| Crystal | Case | Theory | Remark | Ga 2p3/2 binding energy (referenced to the vacuum level of the adsorbate-free surface, calibrated to one measured line) [eV] |
|---|---|---|---|---|
| pristine β-Ga2O3(010) | surface Ga atom (bonded to 3 O, and to Cl of the adsorbate; 0.1 Å above the adsorbate-free surface's top heavy atom; Ga-O 1.77 to 1.91 Å, Ga-adsorbate Cl 2.31 Å; one of 2 alike) beside reacted HfCl4 (split into Cl3Hf (on Ga and O) and Cl (on Ga)), adsorbate coverage of 0.73 per nm² | PBEsol ΔSCF on r²SCAN+rVV10 geometries | its lab check passed, but had no case like this; the surface is metastable, as it has a lower form; its calibration, in a metal, may not carry over; other products may be lower | 1123.03 |